Calculated properties

Ni3 Pt1 Si2 (P4mm) | OFR2 | density of states within about 0.4 eV of the Fermi level: 0.246 states/eV per atom